First-principles data

According to r2SCAN+rVV10, monoclinic C$_{2}$H$_{6}$ClCuSe (P2$_{1}$/c, no. 14) has a F$_{vib}$(50 K) of 192 meV/atom, a F$_{vib}$(100 K) of 190 meV/atom, a F$_{vib}$(200 K) of 180 meV/atom, a F$_{vib}$(298 K) of 164 meV/atom, a F$_{vib}$(600 K) of 92 meV/atom and a F$_{vib}$(1000 K) of -43 meV/atom.

At the r2SCAN+U level, tetragonal CrSnIrO$_{6}$ (P4$_{2}$nm, no. 102) shows a F$_{vib}$(50 K) of 76 meV/atom, a F$_{vib}$(100 K) of 75 meV/atom, a F$_{vib}$(200 K) of 69 meV/atom, a F$_{vib}$(298 K) of 56 meV/atom, a F$_{vib}$(600 K) of -18 meV/atom and a F$_{vib}$(1000 K) of -171 meV/atom.

According to r2SCAN+U, LuVO3 (Pnma) has a F$_{vib}$(50 K) of 66 meV/atom, a F$_{vib}$(100 K) of 64 meV/atom, a F$_{vib}$(200 K) of 56 meV/atom, a F$_{vib}$(298 K) of 40 meV/atom, a F$_{vib}$(600 K) of -46 meV/atom and a F$_{vib}$(1000 K) of -214 meV/atom.

According to r2SCAN+rVV10, 2H-PbI2 (P-3m1) has a F$_{vib}$(50 K) of 9 meV/atom, a F$_{vib}$(100 K) of -4 meV/atom, a F$_{vib}$(200 K) of -45 meV/atom, a F$_{vib}$(298 K) of -98 meV/atom, a F$_{vib}$(600 K) of -307 meV/atom and a F$_{vib}$(1000 K) of -644 meV/atom.

At the r2SCAN meta-GGA level, orthorhombic TiNiGe (Pnma, no. 62) shows a F$_{vib}$(50 K) of 39 meV/atom, a F$_{vib}$(100 K) of 37 meV/atom, a F$_{vib}$(200 K) of 24 meV/atom, a F$_{vib}$(298 K) of 1 meV/atom, a F$_{vib}$(600 K) of -112 meV/atom and a F$_{vib}$(1000 K) of -321 meV/atom.

According to r2SCAN meta-GGA, tetragonal Na$_{2}$SrP$_{4}$O$_{12}$ (P4/nbm, no. 125) has a F$_{vib}$(50 K) of 91 meV/atom, a F$_{vib}$(100 K) of 90 meV/atom, a F$_{vib}$(200 K) of 81 meV/atom, a F$_{vib}$(298 K) of 67 meV/atom, a F$_{vib}$(600 K) of -10 meV/atom and a F$_{vib}$(1000 K) of -162 meV/atom.

At the r2SCAN meta-GGA level, tetragonal Sn$_{2}$O(SO$_{4}$) (P$\bar{4}$2$_{1}$c, no. 114) shows a F$_{vib}$(50 K) of 74 meV/atom, a F$_{vib}$(100 K) of 71 meV/atom, a F$_{vib}$(200 K) of 57 meV/atom, a F$_{vib}$(298 K) of 35 meV/atom, a F$_{vib}$(600 K) of -65 meV/atom and a F$_{vib}$(1000 K) of -251 meV/atom.

At the r2SCAN meta-GGA level, tetragonal CaMg$_{2}$SbN (P4/mmm, no. 123) shows a F$_{vib}$(50 K) of 43 meV/atom, a F$_{vib}$(100 K) of 41 meV/atom, a F$_{vib}$(200 K) of 26 meV/atom, a F$_{vib}$(298 K) of 3 meV/atom, a F$_{vib}$(600 K) of -111 meV/atom and a F$_{vib}$(1000 K) of -320 meV/atom.

At the r2SCAN+U level, tetragonal MnTa$_{2}$O$_{6}$ (P4$_{2}$/mnm, no. 136) shows a F$_{vib}$(50 K) of 66 meV/atom, a F$_{vib}$(100 K) of 64 meV/atom, a F$_{vib}$(200 K) of 55 meV/atom, a F$_{vib}$(298 K) of 38 meV/atom, a F$_{vib}$(600 K) of -51 meV/atom and a F$_{vib}$(1000 K) of -223 meV/atom.

According to r2SCAN+rVV10, tetragonal BaGeAs$_{2}$ (I$\bar{4}$2d, no. 122) has a F$_{vib}$(50 K) of 24 meV/atom, a F$_{vib}$(100 K) of 18 meV/atom, a F$_{vib}$(200 K) of -8 meV/atom, a F$_{vib}$(298 K) of -45 meV/atom, a F$_{vib}$(600 K) of -202 meV/atom and a F$_{vib}$(1000 K) of -470 meV/atom.

According to r2SCAN meta-GGA, trigonal FeTi$_{3}$S$_{6}$ (P$\bar{3}$1c, no. 163) has a F$_{vib}$(50 K) of 41 meV/atom, a F$_{vib}$(100 K) of 39 meV/atom, a F$_{vib}$(200 K) of 25 meV/atom, a F$_{vib}$(298 K) of 2 meV/atom, a F$_{vib}$(600 K) of -112 meV/atom and a F$_{vib}$(1000 K) of -320 meV/atom.

At the r2SCAN meta-GGA level, GdNiBi (F-43m) shows a F$_{vib}$(50 K) of 21 meV/atom, a F$_{vib}$(100 K) of 15 meV/atom, a F$_{vib}$(200 K) of -10 meV/atom, a F$_{vib}$(298 K) of -47 meV/atom, a F$_{vib}$(600 K) of -204 meV/atom and a F$_{vib}$(1000 K) of -473 meV/atom.